r2SCAN predicts that the (001) face of KCuZnTe2 (space group I-4m2) has a surface formation energy of 0.23 J/m^2.